Relaxed structures from a DFT study of these cases:
- bis(ethylcyclopentadienyl)ruthenium adsorbed on a full inhibitor layer of butyltrihydroxysilane (bound by Si(nBu)(OH)3 → SiC4H11O3* + ½ H2; 5.1 per nm²) on bare Ru(0001)
- the reaction Ru(EtCp)2 → C14H17Ru* + H* (by C-H scission; Ru(EtCp)2 = bis(ethylcyclopentadienyl)ruthenium) at a full inhibitor layer of butyltrihydroxysilane (bound by Si(nBu)(OH)3 → SiC4H11O3* + ½ H2; 5.1 per nm²) on bare Ru(0001)
- the reaction [C4H11O3Si]H* + Ru(EtCp)2 → [C4H11O3Si]Ru(EtCp)* + EtCpH (Ru(EtCp)2 = bis(ethylcyclopentadienyl)ruthenium) at a full inhibitor layer of butyltrihydroxysilane (bound by Si(nBu)(OH)3 → SiC4H11O3* + ½ H2; 5.1 per nm²) on bare Ru(0001)
- bis(ethylcyclopentadienyl)ruthenium adsorbed on a full inhibitor layer of butyltrihydroxysilane (bound by Si(nBu)(OH)3 → SiC4H11O3* + ½ H2; 5.1 per nm²), less one molecule per cell, on bare Ru(0001)
- the reaction Ru(EtCp)2 → C14H17Ru* + H* (by C-H scission; Ru(EtCp)2 = bis(ethylcyclopentadienyl)ruthenium) at a full inhibitor layer of butyltrihydroxysilane (bound by Si(nBu)(OH)3 → SiC4H11O3* + ½ H2; 5.1 per nm²), less one molecule per cell, on bare Ru(0001)
- the reaction [C4H9O3Si]H* + Ru(EtCp)2 → [C4H9O3Si]Ru(EtCp)* + EtCpH (Ru(EtCp)2 = bis(ethylcyclopentadienyl)ruthenium) at a full inhibitor layer of butyltrihydroxysilane (bound by Si(nBu)(OH)3 → SiC4H11O3* + ½ H2; 5.1 per nm²), less one molecule per cell, on bare Ru(0001)

They can include metastable forms and reference structures, such as a clean host or a free molecule. Learned potentials proposed many of the starting structures, and made any amorphous part.

A slab (C42H95O21Ru101Si7), relaxed in r2SCAN+rVV10 with the first 50 atoms held:
266
Lattice="13.485 0 0 -6.7425 11.6784 0 0 0 35" pbc="T T F"
Ru 0 1.557 6
Ru 2.697 1.557 6
Ru 5.394 1.557 6
Ru 8.091 1.557 6
Ru 10.788 1.557 6
Ru -1.349 3.893 6
Ru 1.348 3.893 6
Ru 4.045 3.893 6
Ru 6.742 3.893 6
Ru 9.439 3.893 6
Ru -2.697 6.229 6
Ru 0 6.229 6
Ru 2.697 6.229 6
Ru 5.394 6.229 6
Ru 8.091 6.229 6
Ru -4.046 8.564 6
Ru -1.349 8.564 6
Ru 1.348 8.564 6
Ru 4.045 8.564 6
Ru 6.742 8.564 6
Ru -5.394 10.9 6
Ru -2.697 10.9 6
Ru 0 10.9 6
Ru 2.697 10.9 6
Ru 5.394 10.9 6
Ru 1.348 0.779 8.126
Ru 4.045 0.779 8.126
Ru 6.742 0.779 8.126
Ru 9.439 0.779 8.126
Ru 12.136 0.779 8.126
Ru 0 3.114 8.126
Ru 2.697 3.114 8.126
Ru 5.394 3.114 8.126
Ru 8.091 3.114 8.126
Ru 10.788 3.114 8.126
Ru -1.349 5.45 8.126
Ru 1.348 5.45 8.126
Ru 4.045 5.45 8.126
Ru 6.742 5.45 8.126
Ru 9.439 5.45 8.126
Ru -2.697 7.786 8.126
Ru 0 7.786 8.126
Ru 2.697 7.786 8.126
Ru 5.394 7.786 8.126
Ru 8.091 7.786 8.126
Ru -4.046 10.121 8.126
Ru -1.349 10.121 8.126
Ru 1.348 10.121 8.126
Ru 4.045 10.121 8.126
Ru 6.742 10.121 8.126
Ru 4.043 3.889 10.234
Ru 2.689 6.228 10.249
Ru 5.394 6.224 10.235
Ru 4.047 8.572 10.248
Ru 6.746 8.565 10.25
Ru 0.004 1.557 10.256
Ru 2.697 1.552 10.253
Ru 5.389 1.554 10.264
Ru 8.09 1.563 10.263
Ru 10.794 1.565 10.253
Ru -1.342 3.892 10.262
Ru 1.347 3.885 10.259
Ru 6.747 3.884 10.26
Ru 9.452 3.892 10.272
Ru -2.692 6.22 10.258
Ru 0.004 6.22 10.274
Ru 8.09 6.231 10.26
Ru -4.05 8.566 10.262
Ru -1.34 8.569 10.267
Ru 1.349 8.567 10.259
Ru -5.388 10.903 10.254
Ru -2.694 10.9 10.275
Ru -0.001 10.903 10.266
Ru 2.7 10.901 10.258
Ru 5.394 10.903 10.252
Ru 4.025 5.43 12.243
Ru 1.332 0.806 12.28
Ru 4.02 0.79 12.325
Ru 6.745 0.796 12.297
Ru 9.454 0.793 12.28
Ru 12.178 0.796 12.262
Ru 0.036 3.066 12.305
Ru 2.675 3.093 12.273
Ru 5.348 3.123 12.288
Ru 8.117 3.121 12.305
Ru 10.842 3.099 12.342
Ru -1.349 5.44 12.308
Ru 1.378 5.399 12.317
Ru 6.713 5.43 12.28
Ru 9.427 5.47 12.299
Ru -2.687 7.78 12.275
Ru 0.027 7.775 12.305
Ru 2.715 7.773 12.274
Ru 5.384 7.753 12.262
Ru 8.068 7.795 12.299
Ru -4.046 10.128 12.313
Ru -1.334 10.122 12.316
Ru 1.352 10.124 12.291
Ru 4.044 10.134 12.3
Ru 6.735 10.148 12.302
O 2.87 7.65 14.346
O 5.143 3.232 14.428
O -1.474 5.577 14.417
O 5.302 7.612 14.423
O -2.635 7.715 14.444
O 4.029 10.213 14.442
O 9.477 0.818 14.487
O 6.765 1.036 14.542
H 5.857 4.421 14.541
O 6.561 5.204 14.451
O 9.173 5.689 14.535
O 0.176 7.537 14.543
O 7.975 7.884 14.492
O -3.948 9.894 14.515
O 6.479 9.98 14.46
O -1.337 10.153 14.489
O 1.38 10.207 14.487
O 4.22 0.732 14.594
O 10.848 3.105 14.57
O 8.38 3.246 14.61
H 9.453 3.189 14.647
O 1.606 5.342 14.573
H 8.875 6.656 14.607
H -2.22 6.775 14.619
H -0.464 6.756 14.589
H 4.278 7.709 14.585
H -4.642 9.16 14.573
H 5.495 10.258 14.553
H -2.091 11.484 14.606
H 10.193 1.468 14.697
H 7.583 1.556 14.683
H 0.435 10.339 14.745
H 12.659 0.845 14.772
H 0.931 4.667 14.948
Si 5.376 1.796 15.092
Si 7.97 4.749 15.132
Si 1.643 6.926 15.061
Si 6.567 8.432 15.054
Si -2.515 9.22 15.069
Si 2.752 10.927 15.067
Si -1.618 4.187 15.283
H 1.65 0.02 15.382
O -0.089 3.658 15.462
C 13.03 0.681 15.779
C 0.879 0.276 16.096
H 4.381 9.03 16.721
Ru 0.527 2.253 16.814
H 10.325 5.352 16.759
H 8.978 1.483 16.857
C 5.521 1.955 16.943
H 5.654 4.464 16.893
C -2.247 4.782 16.941
C 1.811 7.237 16.891
H 2.297 8.218 16.907
C 6.473 8.557 16.912
C -2.597 9.303 16.924
C 2.719 11.045 16.928
C 12.365 0.978 17
H 1.715 4.667 17.046
C 7.789 4.864 16.981
H 11.368 1.378 17.1
H 6.553 2.278 17.136
H -4.186 7.828 17.13
H -3.098 10.267 17.079
H 4.911 2.807 17.248
H -1.503 5.543 17.212
H 6.054 6.111 17.175
H -0.222 7.866 17.249
H 6.907 9.532 17.166
H 3.056 2.438 17.255
H 2.549 6.556 17.329
H -1.597 9.437 17.348
H 3.76 11.038 17.263
H 7.67 0.459 17.38
H 8.191 3.949 17.435
C 6.35 5.098 17.442
H 8.421 5.674 17.36
H 4.678 7.452 17.372
H 7.102 7.812 17.407
C 5.028 8.487 17.417
H 2.272 10.143 17.354
C 0.997 0.249 17.52
C 8.748 0.607 17.477
H -1.022 11.556 17.557
C -3.353 8.233 17.716
H 4.12 0.534 17.75
C 1.528 3.934 17.816
C 0.563 7.302 17.764
C 5.182 0.783 17.857
H 10.275 3.116 17.922
H 0.157 6.3 17.914
H -2.689 7.387 17.914
C 2.303 2.763 17.962
C -0.22 0.712 18.109
C 11.047 3.861 18.139
H -4.854 11.664 18.068
H -1.513 3.296 18.318
C 4.801 9.047 18.818
H -4.728 9.462 18.808
H 5.011 10.122 18.797
C 9.089 0.946 18.925
H 4.112 4.218 18.895
C 6.167 4.885 18.937
H 10.147 1.214 18.983
C -3.884 8.8 19.034
H 1.104 9 18.956
H 4.279 5.953 19.07
C 0.841 7.949 19.118
H 3.737 8.947 19.06
H 8.547 1.857 19.204
H 6.553 3.894 19.207
C 1.102 4.362 19.209
C 5.485 1.1 19.318
H 0.025 4.522 19.346
H 9.676 5.076 19.252
H 6.552 1.314 19.416
C 2.339 2.405 19.38
C 10.665 4.633 19.397
C 4.712 4.995 19.366
H 1.576 5.324 19.452
H -2.132 5.48 19.5
H 6.786 5.606 19.485
H -3.114 9.441 19.473
C 12.923 0.791 19.568
H 4.975 2.029 19.594
H 8.467 7.048 19.637
H 1.733 7.489 19.564
H 11.877 0.494 19.692
H -1.234 8.275 19.651
H 6.695 8.467 19.695
H 2.853 1.542 19.776
H 2.713 10.662 19.774
H -0.506 1.831 19.9
C 5.631 8.404 19.918
H 1.031 11.175 19.87
C 2.063 11.523 19.935
H 5.386 7.351 20.048
H -1.166 10.723 20.008
C 1.637 3.287 20.111
C -4.299 7.756 20.058
C -0.326 7.856 20.09
H 7.05 10.565 20.133
H -0.539 6.815 20.348
H -2.724 11.488 20.271
C -1.646 11.667 20.28
H 4.594 4.891 20.447
H -3.436 7.182 20.399
H 1.34 0.269 20.483
C -6.435 11.601 20.468
H 9.987 2.975 20.633
C 10.677 3.819 20.684
H -1.812 3.416 20.884
H 8.721 8.218 20.932
H 5.464 8.902 20.876
H 8.972 0.197 20.956
H -0.124 8.395 21.019
H 5.386 0.224 21.307
H 10.388 4.431 21.541
H 6.678 11.624 21.494
C 1.378 3.249 21.58
H 0.33 2.975 21.762
H 1.004 5.371 21.884
H 1.982 2.456 22.03
H 2.685 4.898 22.129
C 1.65 4.584 22.277
H 1.467 4.506 23.35

A slab (C35H85O21Ru101Si7), relaxed in r2SCAN+rVV10 with the first 50 atoms held:
249
Lattice="13.485 0 0 -6.7425 11.6784 0 0 0 35" pbc="T T F"
Ru 0 1.557 6
Ru 2.697 1.557 6
Ru 5.394 1.557 6
Ru 8.091 1.557 6
Ru 10.788 1.557 6
Ru -1.349 3.893 6
Ru 1.348 3.893 6
Ru 4.045 3.893 6
Ru 6.742 3.893 6
Ru 9.439 3.893 6
Ru -2.697 6.229 6
Ru 0 6.229 6
Ru 2.697 6.229 6
Ru 5.394 6.229 6
Ru 8.091 6.229 6
Ru -4.046 8.564 6
Ru -1.349 8.564 6
Ru 1.348 8.564 6
Ru 4.045 8.564 6
Ru 6.742 8.564 6
Ru -5.394 10.9 6
Ru -2.697 10.9 6
Ru 0 10.9 6
Ru 2.697 10.9 6
Ru 5.394 10.9 6
Ru 1.348 0.779 8.126
Ru 4.045 0.779 8.126
Ru 6.742 0.779 8.126
Ru 9.439 0.779 8.126
Ru 12.136 0.779 8.126
Ru 0 3.114 8.126
Ru 2.697 3.114 8.126
Ru 5.394 3.114 8.126
Ru 8.091 3.114 8.126
Ru 10.788 3.114 8.126
Ru -1.349 5.45 8.126
Ru 1.348 5.45 8.126
Ru 4.045 5.45 8.126
Ru 6.742 5.45 8.126
Ru 9.439 5.45 8.126
Ru -2.697 7.786 8.126
Ru 0 7.786 8.126
Ru 2.697 7.786 8.126
Ru 5.394 7.786 8.126
Ru 8.091 7.786 8.126
Ru -4.046 10.121 8.126
Ru -1.349 10.121 8.126
Ru 1.348 10.121 8.126
Ru 4.045 10.121 8.126
Ru 6.742 10.121 8.126
Ru 10.796 1.561 10.246
Ru 4.043 3.891 10.232
Ru 2.69 6.23 10.25
Ru 5.394 6.227 10.238
Ru 0.005 1.557 10.259
Ru 2.697 1.552 10.251
Ru 5.39 1.555 10.261
Ru 8.09 1.564 10.257
Ru -1.339 3.893 10.26
Ru 1.345 3.882 10.258
Ru 6.743 3.889 10.26
Ru 9.446 3.897 10.265
Ru -2.694 6.219 10.258
Ru 0.002 6.22 10.274
Ru 8.089 6.235 10.266
Ru -4.051 8.569 10.265
Ru -1.337 8.565 10.265
Ru 1.351 8.563 10.266
Ru 4.046 8.57 10.25
Ru 6.748 8.568 10.254
Ru -5.384 10.902 10.261
Ru -2.693 10.897 10.277
Ru 0.002 10.9 10.265
Ru 2.699 10.898 10.255
Ru 5.397 10.903 10.254
Ru 4.026 5.431 12.243
Ru 1.334 0.803 12.282
Ru 4.032 0.786 12.321
Ru 6.753 0.793 12.29
Ru 9.452 0.79 12.271
Ru 12.18 0.794 12.264
Ru 0.031 3.065 12.321
Ru 2.681 3.095 12.266
Ru 5.347 3.124 12.291
Ru 8.105 3.127 12.294
Ru 10.822 3.097 12.306
Ru -1.355 5.439 12.311
Ru 1.378 5.395 12.306
Ru 6.706 5.438 12.288
Ru 9.421 5.471 12.306
Ru -2.689 7.779 12.264
Ru 0.026 7.767 12.312
Ru 2.715 7.768 12.29
Ru 5.385 7.764 12.266
Ru 8.068 7.804 12.31
Ru -4.038 10.133 12.329
Ru -1.324 10.113 12.311
Ru 1.358 10.12 12.296
Ru 4.053 10.134 12.291
Ru 6.747 10.163 12.312
O 5.158 3.205 14.436
O 2.863 7.612 14.387
O -2.64 7.705 14.393
O 5.311 7.693 14.42
O 4.074 10.229 14.405
O 4.301 0.684 14.522
O 9.476 0.822 14.483
O 6.807 1.013 14.521
O 10.748 3.076 14.459
O 6.516 5.228 14.48
O 1.602 5.271 14.548
O -1.52 5.551 14.458
O 7.972 7.923 14.498
O -1.295 10.12 14.486
O 6.534 10.089 14.534
O 1.422 10.196 14.51
O 8.319 3.248 14.567
H 9.398 3.184 14.58
H 5.827 4.437 14.552
O 9.131 5.688 14.612
H -0.475 6.73 14.627
H -2.261 6.766 14.605
O 0.181 7.489 14.583
H 4.295 7.746 14.604
H -4.604 9.177 14.624
O -3.902 9.903 14.595
H 5.552 10.365 14.58
H -2.01 11.432 14.559
H 7.629 1.522 14.668
H 10.185 1.491 14.668
H 8.831 6.656 14.659
H 0.478 10.334 14.763
H 2.425 2.124 14.934
H 0.93 4.589 14.857
Si 2.802 10.932 15.048
Si 5.417 1.762 15.075
Si 1.644 6.851 15.075
Si 6.577 8.507 15.058
Si -2.47 9.185 15.072
O -0.186 3.453 15.229
Si -1.677 4.1 15.176
Si 7.915 4.729 15.152
H -5.4 11.575 15.942
C 2.263 1.929 15.986
C 1.661 0.751 16.528
H 4.362 8.937 16.84
C 5.514 1.829 16.932
Ru 0.458 2.436 16.862
C -2.26 4.246 16.949
H 5.575 4.459 16.94
C 1.79 6.953 16.926
C 6.488 8.554 16.919
C -2.372 8.972 16.913
C 2.901 11.016 16.897
H 2.86 3.851 16.973
H 10.136 4.202 16.98
C 7.737 4.701 17.011
C 2.462 2.849 17.069
H -3.03 6.914 17.062
H 7.761 0.329 17.233
H 9.138 1.406 17.244
H 6.535 2.127 17.202
H 2.777 6.559 17.199
H 1.824 8.024 17.173
H -4.313 8.082 17.214
H -1.323 8.778 17.177
H 6.916 9.52 17.211
H 3.959 11.162 17.158
H 4.872 2.641 17.275
H 2.634 10.034 17.299
H 4.106 0.285 17.394
H 11.75 2.146 17.35
H 8.079 3.72 17.366
H -1.983 5.211 17.381
H 8.43 5.426 17.446
H 6.106 6.032 17.427
H 4.775 7.36 17.415
H 7.147 7.798 17.356
H -2.623 9.927 17.38
H -0.98 11.403 17.396
C 6.327 4.972 17.545
H -0.274 6.63 17.489
C -3.273 7.887 17.5
C 5.071 8.41 17.481
C 8.798 0.415 17.57
H 0.725 5.188 17.561
C 5.121 0.566 17.688
C -1.698 3.149 17.84
C 0.722 6.268 17.772
C 1.537 0.9 17.961
H -0.625 3.395 18.124
C 2.021 2.202 18.285
H -5.057 10.609 18.697
H 6.799 11.221 18.684
C 4.9 8.89 18.923
H 4.882 9.987 18.94
C -5.654 11.507 18.909
H 10.041 2.722 18.996
H 4.029 4.189 18.964
C 6.159 4.58 19.009
C -3.172 7.817 19.02
C 8.829 0.322 19.094
H 6.426 3.524 19.13
H 0.561 10.463 19.108
C 5.167 0.749 19.201
C 11.072 3.033 19.186
H 2.046 2.638 19.274
H 9.754 5.734 19.265
C 0.933 6.487 19.268
H -2.119 7.689 19.298
H 3.914 8.57 19.28
H 9.862 0.415 19.441
H 4.435 5.849 19.39
H 8.411 6.862 19.406
H -3.47 8.784 19.438
H 6.18 1.032 19.503
H 8.286 1.173 19.519
H 4.526 1.6 19.465
C 4.741 4.807 19.517
H 1.976 6.255 19.514
H 0.796 7.552 19.494
H 2.175 9.857 19.456
H 11.012 4.034 19.622
H 6.874 5.143 19.619
C 9.468 6.718 19.643
H 6.956 8.787 19.621
C 1.497 10.696 19.619
H 11.952 1.123 19.706
H -1.393 10.33 19.744
H -3.041 10.921 19.697
H -1.041 5.831 19.887
H 6.04 7.307 19.886
C 5.971 8.397 19.887
H 0.199 4.579 19.97
C -2.021 11.193 19.969
C 0.007 5.644 20.132
C 11.752 2.096 20.163
C 1.221 0.177 20.385
H -0.775 2.514 20.478
H 2.249 0.437 20.639
H 4.644 4.558 20.576
H 0.591 1.02 20.657
H 9.563 6.7 20.731
H 1.29 10.748 20.689
H 5.754 8.715 20.909
H -5.816 11.006 21.004
H -1.994 11.353 21.049
H 11.148 1.934 21.056
H 0.141 5.849 21.196

A slab (C42H95O21Ru101Si7), relaxed in r2SCAN+rVV10 with the first 50 atoms held:
266
Lattice="13.485 0 0 -6.7425 11.6784 0 0 0 35" pbc="T T F"
Ru 0 1.557 6
Ru 2.697 1.557 6
Ru 5.394 1.557 6
Ru 8.091 1.557 6
Ru 10.788 1.557 6
Ru -1.349 3.893 6
Ru 1.348 3.893 6
Ru 4.045 3.893 6
Ru 6.742 3.893 6
Ru 9.439 3.893 6
Ru -2.697 6.229 6
Ru 0 6.229 6
Ru 2.697 6.229 6
Ru 5.394 6.229 6
Ru 8.091 6.229 6
Ru -4.046 8.564 6
Ru -1.349 8.564 6
Ru 1.348 8.564 6
Ru 4.045 8.564 6
Ru 6.742 8.564 6
Ru -5.394 10.9 6
Ru -2.697 10.9 6
Ru 0 10.9 6
Ru 2.697 10.9 6
Ru 5.394 10.9 6
Ru 1.348 0.779 8.126
Ru 4.045 0.779 8.126
Ru 6.742 0.779 8.126
Ru 9.439 0.779 8.126
Ru 12.136 0.779 8.126
Ru 0 3.114 8.126
Ru 2.697 3.114 8.126
Ru 5.394 3.114 8.126
Ru 8.091 3.114 8.126
Ru 10.788 3.114 8.126
Ru -1.349 5.45 8.126
Ru 1.348 5.45 8.126
Ru 4.045 5.45 8.126
Ru 6.742 5.45 8.126
Ru 9.439 5.45 8.126
Ru -2.697 7.786 8.126
Ru 0 7.786 8.126
Ru 2.697 7.786 8.126
Ru 5.394 7.786 8.126
Ru 8.091 7.786 8.126
Ru -4.046 10.121 8.126
Ru -1.349 10.121 8.126
Ru 1.348 10.121 8.126
Ru 4.045 10.121 8.126
Ru 6.742 10.121 8.126
Ru 10.794 1.561 10.245
Ru 4.042 3.89 10.24
Ru 2.69 6.226 10.248
Ru 5.397 6.222 10.241
Ru 4.051 8.573 10.242
Ru 6.751 8.567 10.249
Ru 0.006 1.555 10.26
Ru 2.697 1.554 10.254
Ru 5.388 1.557 10.264
Ru 8.089 1.564 10.258
Ru -1.342 3.888 10.264
Ru 1.347 3.884 10.266
Ru 6.742 3.888 10.267
Ru 9.445 3.895 10.268
Ru -2.697 6.221 10.255
Ru 0.006 6.218 10.269
Ru 8.087 6.23 10.266
Ru -4.048 8.568 10.262
Ru -1.34 8.568 10.264
Ru 1.35 8.566 10.256
Ru -5.383 10.905 10.26
Ru -2.691 10.901 10.278
Ru 0 10.901 10.262
Ru 2.7 10.9 10.253
Ru 5.398 10.905 10.252
Ru 4.028 5.434 12.246
Ru 1.338 0.795 12.281
Ru 4.02 0.79 12.332
Ru 6.748 0.789 12.284
Ru 9.451 0.784 12.277
Ru 12.174 0.784 12.261
Ru 0.023 3.069 12.348
Ru 2.687 3.09 12.274
Ru 5.346 3.127 12.3
Ru 8.106 3.124 12.3
Ru 10.811 3.087 12.31
Ru -1.358 5.447 12.29
Ru 1.387 5.413 12.317
Ru 6.709 5.436 12.305
Ru 9.424 5.468 12.303
Ru -2.686 7.777 12.27
Ru 0.031 7.773 12.302
Ru 2.723 7.778 12.268
Ru 5.392 7.763 12.257
Ru 8.074 7.799 12.3
Ru -4.037 10.133 12.32
Ru -1.326 10.118 12.315
Ru 1.356 10.12 12.287
Ru 4.054 10.136 12.287
Ru 6.747 10.16 12.309
O 2.895 7.676 14.336
O -1.482 5.537 14.411
O -2.614 7.685 14.43
O 5.315 7.667 14.401
O 4.073 10.223 14.41
O 9.446 0.788 14.532
O 6.795 0.98 14.492
O 10.807 3.007 14.507
O 5.158 3.216 14.462
O 1.587 5.316 14.486
O 0.208 7.544 14.548
O 7.997 7.902 14.482
O -3.897 9.88 14.547
O 6.524 10.048 14.525
O -1.296 10.128 14.504
O 1.4 10.171 14.498
O 4.269 0.708 14.633
H 9.364 3.141 14.622
O 8.327 3.24 14.601
H 5.854 4.424 14.611
O 6.541 5.22 14.576
O 9.163 5.68 14.581
H 8.86 6.649 14.622
H -2.217 6.744 14.612
H -0.428 6.778 14.591
H 4.272 7.737 14.555
H -4.602 9.154 14.59
H 5.531 10.305 14.569
H -2.038 11.46 14.616
H 7.653 1.418 14.656
H 10.178 1.438 14.692
O -0.061 3.39 14.721
H 0.64 4.145 14.659
H 0.448 10.281 14.747
Si 1.683 6.853 14.994
Si 6.59 8.463 15.032
Si 5.447 1.771 15.076
Si -1.565 4.048 15.057
Si -2.469 9.18 15.064
Si 2.779 10.879 15.054
H 0.093 0.864 15.202
Si 7.967 4.738 15.185
H 2.517 0.053 15.91
C 0.391 0.615 16.214
H 0.687 2.577 16.261
H 3.356 3.599 16.36
C 1.687 0.166 16.592
H 0.964 4.722 16.559
H -2.778 5.136 16.715
H 4.369 8.576 16.737
C -1.923 4.461 16.848
C 1.894 7.125 16.846
C 5.731 1.884 16.917
H 2.46 8.059 16.881
C 6.51 8.475 16.894
C -2.507 9.152 16.929
C 2.89 10.902 16.916
H 9.148 1.324 17.043
H 6.802 2.094 17.032
H -3.999 7.567 17.026
C 8.044 4.709 17.058
H 3.965 10.908 17.134
H -1.125 5.138 17.168
H 6.797 9.485 17.212
H -3.029 10.08 17.184
H 5.231 2.773 17.3
C 2.741 3.593 17.251
H 8.469 3.725 17.298
H 2.583 6.376 17.253
H 4.95 7.056 17.34
H 7.264 7.805 17.319
H -1.497 9.283 17.325
H 2.517 9.96 17.328
H -0.923 11.444 17.349
C 13.056 0.658 17.389
H 12.022 0.962 17.416
C 1.446 4.193 17.358
H 5.89 4.628 17.445
H 8.821 5.421 17.352
H 0.096 8.143 17.415
C 5.111 8.137 17.409
H 7.871 0.257 17.56
C 8.953 0.403 17.606
C -3.198 7.987 17.647
H 4.275 0.499 17.67
Ru 1.273 2.033 17.662
H 10.436 2.827 17.715
H 0.008 6.431 17.685
C 5.352 0.669 17.759
H -2.478 7.175 17.797
C 0.684 7.286 17.758
C 6.812 4.944 17.943
C 11.254 3.5 17.99
C -5.086 11.599 17.996
H 6.69 6.015 18.115
H -1.365 2.866 18.184
C 0.346 0.217 18.505
C 3.021 3.019 18.523
H -4.252 11.272 18.595
C 0.954 4.006 18.675
H 3.898 2.46 18.792
C 4.816 8.629 18.822
H -4.626 9.091 18.779
H 4.709 9.718 18.783
C -3.78 8.428 18.989
C 9.376 0.62 19.057
H 10.455 0.81 19.087
H 7.057 3.153 19.077
H 0.014 4.368 19.06
H 3.844 8.238 19.14
C 5.73 0.795 19.234
H 9.869 4.602 19.21
C 1.062 7.486 19.223
H 6.813 0.9 19.315
C 6.943 4.221 19.283
C 10.901 4.255 19.272
H -1.982 5.17 19.306
H 1.596 8.436 19.322
H 8.905 1.541 19.424
C 1.93 3.281 19.412
H 8.541 6.645 19.396
H 1.776 6.706 19.517
H -3.038 9.039 19.513
H 6.834 8.729 19.594
H 5.331 1.725 19.653
H 4.82 4.354 19.722
H 2.879 10.256 19.749
H -1.108 10.358 19.677
H 7.874 4.527 19.772
H -0.912 8.158 19.828
C 13.356 0.067 19.918
H 6.034 7.203 19.909
C 9.251 7.302 19.903
C 5.875 8.279 19.853
H 5.796 11.018 19.929
H 1.248 10.88 19.952
C 2.306 11.148 19.999
H -2.571 11.239 20.105
C -1.48 11.302 20.082
H -0.577 1.011 20.247
C 5.777 4.437 20.242
H -0.589 6.475 20.209
H -3.387 6.695 20.225
C -0.134 7.469 20.165
H 10.533 2.559 20.589
C 11.109 3.484 20.568
H -5.418 10.303 20.637
H -1.322 3.214 20.698
H 5.809 5.425 20.702
H 8.757 7.689 20.798
H 1.804 0.301 20.884
C 1.89 3.003 20.878
H 5.598 8.629 20.851
C -5.789 11.298 20.89
H 2.537 11.409 21.034
H 2.698 2.314 21.14
H 0.95 2.512 21.15
H 5.787 3.703 21.052
H -1.131 11.382 21.114
H 0.143 7.75 21.184
H 10.816 4.081 21.435
H 2.97 4.805 21.439
H 1.216 4.988 21.452
C 2.032 4.3 21.679
H -6.18 11.258 21.908
H 2.017 4.096 22.751
